Computed values

Sn7Si5 (P3m1), at 0.5 GPa by PET-OMAD-S (machine-learned potential) => volume 27.7 Å³ per atom
HfSnO4 (P4/mmm), at 4 GPa by DFT (r2SCAN) => volume 10.6 Å³ per atom